SiO2/4H-SiC structure (polar faces) after nitridation, Si atom (bonded to 3 O at 1.64 to 1.65 Å and 1 Si at 2.48 Å; 1.4 Å from the defect's centre; 5.4 Å into the amorphous SiO2 from the interface at the C face (000-1) of 4H-SiC) at an O vacancy (charge 0; 4.3 Å into the amorphous SiO2 from the interface at the C face (000-1) of 4H-SiC) in a stack / PBEsol ΔSCF on HSE06 geometries (remark: atoms' shifts narrowly missed their lab check; one small model of the interface; the frozen core made Si's shifts 12% too large in test molecules; includes this model's interface dipole) / core-level Si 2p binding-energy shift (relative to the mean line inside the 4H-SiC without the defect) 1.95 eV / initial-state part of the Si 2p shift (relative to the mean line inside the 4H-SiC without the defect) 0.90 eV / final-state (screening) part of the Si 2p shift (relative to the mean line inside the 4H-SiC without the defect) 1.05 eV
IrF6/IrSi(011) (b < a < c setting, Si-terminated) with 5.1 F/nm² preadsorbed, supercell area of 1.57 nm² / rev-vdW-DF2 (remark: an adsorbed state may be short-lived) / shortest bond from adsorbate F to surface Si 1.74 Å / longest Ir-F bond length within the adsorbate 2.08 Å
ZnInGaO4 (R3m), Sr on Zn's site, ordered model, neutral / HSE06 (remark: its small supercell probably lowers the symmetry) / distance from Sr to O (the nearest O) 2.24 Å / stretching force constant between Sr and O (the nearest O) 8.5 eV/Å² / distance from Sr to O (the 2nd to 4th nearest O) 2.30 Å / stretching force constant between Sr and O (the 2nd to 4th nearest O) 6.9 eV/Å² / distance from Sr to O (the 5th nearest O) 2.53 Å / stretching force constant between Sr and O (the 5th nearest O) 1.7 eV/Å²
AlN with 8.33% of anion sites occupied by As, in the layered hexagonal form held flat, no external stress, supercell composition Al48N44As4 / HSE06 on r2SCAN+rVV10 geometries (remark: not checked against measurements) / energy relative to the wurtzite phase 341.5 meV per formula unit
CF2/α-Al2O3(1-102) adsorption system, bare surface, 0.82 intact molecules per nm² / ωB97M-V//r2SCAN+rVV10 (remark: not checked against measurements; at best metastable, as a reacted form is lower in r2SCAN+rVV10; a bond of the surface opens) / adsorption energy (negative if bound) -1.25 eV
a-In–Ga–Zn–O with cation ratio In:Ga:Zn = 10:1:1, hydroxyl's O at interstitial H (charge +1) / LAK on r2SCAN geometries (remark: such values missed their lab check; a learned potential made the glass; some sites aren't minima in HSE06; some sites include a lasting rearrangement of the glass) / size of the quadrupole coupling C_Q of ¹⁷O (mean over 28 sites) 5.70 MHz / size of the quadrupole coupling C_Q of ¹⁷O (lowest of 28 sites) 3.58 MHz / size of the quadrupole coupling C_Q of ¹⁷O (highest of 28 sites) 7.28 MHz / scatter (1σ) of the size of the quadrupole coupling C_Q of ¹⁷O (over 28 sites) 1.09 MHz / size of the quadrupole coupling C_Q of ¹⁷O (mean over the 6 sites where it's bonded to 2 In) 6.31 MHz / size of the quadrupole coupling C_Q of ¹⁷O (mean over the 7 sites where it's bonded to 2 In and 1 Zn) 5.67 MHz
N1 Ti2 (P4_2/mnm, tetragonal), cleavage fracture on (101) planes, anti-rutile-type structure, cut between atomic planes 1.05 Å apart, with Ti outermost on both sides / r2SCAN (remark: r2SCAN probably overstates the clean faces' magnetism) / traction (at a rigid opening of 1.05 Å) 28.1 GPa / traction (at a rigid opening of 1.4 Å) 17.6 GPa / traction (at a rigid opening of 1.9 Å) 7.33 GPa / traction (at a rigid opening of 2.6 Å) 4.20 GPa / traction (at a rigid opening of 3.6 Å) 1.69 GPa
Hf1 O4 Si1 (I4_1/amd, tetragonal), nitrogen incorporated on the oxygen sublattice, N↑ − N↓ equivalent to 1 μB at q = +2 and 0 μB at q = +1, higher-lying local minimum at q = +1 / HSE06 + one-dimensional multiphonon theory (remark: one charge is never the lowest (negative U); the same atoms are lower as another defect; such values missed their lab check badly, and real capture can be far faster) / direct multiphonon capture cross-section at 300 K (hole capture at charge +1) 1.3e-18 cm² / direct multiphonon capture cross-section at 150 K (hole capture at charge +1) 9.5e-20 cm² / direct multiphonon capture cross-section at 450 K (hole capture at charge +1) 4.3e-18 cm² / direct multiphonon capture coefficient at 300 K (hole capture at charge +1) 8.2e-12 cm³/s / activation energy of the capture cross-section near 300 K (hole capture at charge +1) 0.08 eV